Simulation summary

According to r2SCAN+rVV10//rev-vdW-DF2, CH3Cl adsorbed on Al-terminated Al3Ti(110) (remark: the same calculation in rev-vdW-DF2 missed its lab check on binding energies) has a harmonic Gibbs free energy of adsorption at 10 Pa and 200 °C of 0.70 eV, a harmonic Gibbs free energy of adsorption at 10 Pa and 300 °C of 0.90 eV and a harmonic Gibbs free energy of adsorption at 10 Pa and 400 °C of 1.09 eV.
According to LAK on r2SCAN geometries, an O atom (bonded to 1 Ga and 2 Zn; 3.33 Å from the defect) at an O vacancy holding two H (charge 0; as two H on metals; the missing O was bonded to 1 Ga and 2 Zn; nearest metals Ga at 1.8 Å, Zn at 2.0 Å, Zn at 2.8 Å, In at 2.9 Å and Ga at 3.7 Å) in low-density amorphous InGaZnO$_4$ (4.75 g/cm³) (remark: such values missed their lab check; a learned potential made the glass) has a ¹⁷O quadrupole coupling constant (C_Q) of 4.24 MHz.
According to PBEsol ΔSCF on r2SCAN+rVV10 geometries, an N atom (in Cl3H3MoN2; bonded to 2 H and N; accepting an H bond from N, donating an H bond to Cl) of the adsorbed product of the step N-MoCl4* + N2H4 → N-MoCl3(NHNH2)* + HCl (earlier: MoCl5 binds at N-H and loses Cl as HCl) on β-Si$_3$N$_4$ (0001) with surface densities of 6.0 nm⁻² for NH$_2$ and 6.0 nm⁻² for NH (adsorbed at a surface density of 0.67 × 10¹⁴ per cm²) (remark: not checked against measurements; the product may have lower forms) has a N 1s core-level shift with respect to N bound to 2 H and another N in gaseous N$_2$H$_4$ of -2.68 eV.
At the r2SCAN-D4/SMD//B3LYP-D4 with no outer waters level, the aqueous conversion of [SiO2F2]²⁻ (tetrahedral, singlet) to [SiOF2(OH)2]²⁻ (trigonal bipyramidal, singlet) (liquid water as the balancing species) (remark: not checked against measurements) shows a change in standard Gibbs free energy at 25 °C of 11.3 kJ/mol.
According to B2GP-PLYP-D3(BJ)//ωB97X-D3(BJ), gaseous Bi(vinyl)3 (name: trivinylbismuth) (remark: not checked against measurements; the ion is at best metastable) has an electron affinity (adiabatic) of -0.28 eV and an anion vertical electron detachment energy (VEDE) of 0.53 eV.
According to hybrid DFT (HSE06), a Sb-for-P substitution in zinc-blende aluminum phosphide has a most positive thermodynamically stable charge state of 1 e and a lower end of the stable charge-state range of 0.00 e.
According to detailed balance with unit sticking on RPBE//rev-vdW-DF2, SiI3CH3 adsorbed on Mo/Si-terminated tetragonal MoSi2(110) (remark: the same calculation in rev-vdW-DF2 missed its lab check on binding energies) has a log10 of the thermal desorption rate constant k$_{des}$ in s⁻¹ at 200 °C of 5.8, a log10 of the thermal desorption rate constant k$_{des}$ in s⁻¹ at 300 °C of 7.8 and a log10 of the thermal desorption rate constant k$_{des}$ in s⁻¹ at 400 °C of 9.2.
According to scalar-relativistic r2SCAN, an isolated pair of neutral I and Bi atoms (lowest electronic state found, spin-unrestricted) has a ⟨S^2⟩ at 0.9 Å separation of 2.02, a ⟨S^2⟩ at 1 Å separation of 2.02, a ⟨S^2⟩ at 1.1 Å separation of 2.02, a ⟨S^2⟩ at 1.2 Å separation of 2.02, a ⟨S^2⟩ at 1.3 Å separation of 2.01 and a ⟨S^2⟩ at 1.4 Å separation of 2.01.
At the optB88-vdW//rev-vdW-DF2 level, CH2C(CH2)N adsorbed on Al-terminated θ-CuAl2(001) (remark: the same calculation in rev-vdW-DF2 missed its lab check; the surface itself rearranges) shows a ΔE$_{form}$ with CH$_4$, NH$_3$ and H$_2$ gases as the energy reference of 1.45 eV.
At the DFT (r2SCAN) level, Cl on O's site in amorphous In-Ga oxide (In:Ga = 3:1) (charge -1, as a chloride ion, with two electrons trapped near it, with Cl bonded to Ga at 2.25 Å, In at 2.64 Å, In at 2.74 Å) (remark: a learned potential made the glass) shows a highest defect-mode frequency in the harmonic, fixed-host approximation of 300 cm-1 and a Bader charge of that Cl of -0.62 e.
At the r2SCAN-D4//ωB97X-D3(BJ) level, the fragmentation of an isolated GeCl$_2$(OH$_2$) molecule into GeCl$_2$⁻ and H$_2$O upon electron attachment (remark: not checked against measurements) shows a 0 K thermochemical threshold energy of -0.95 eV.
According to RPBE, the (112)[1$\bar{1}$0] symmetric tilt grain boundary in WSi$_2$ with the C11b structure (remark: not checked against measurements) has a separation energy of 2.89 J/m2.